The Cu_i-La_Hf associate in monoclinic HfO2 (#14) (charge +1, spin 1/2, about C1 symmetry, nucleus: O with 1 Cu at 1.91 Å and 3 Hf at 2.13 to 2.20 Å, 1.91 Å from the atom with the most spin) was studied in PBEsol on HSE06 geometries, where its ¹⁷O isotropic hyperfine coupling constant equals -27.4 MHz, its A_dip(¹⁷O) (A∥ = A_iso + 2A_dip) equals -19.7 MHz, its quadrupolar coupling constant χ of oxygen-17 equals -3.61 MHz and its integrated spin magnetization in the atom's Voronoi volume equals 0.117 electrons.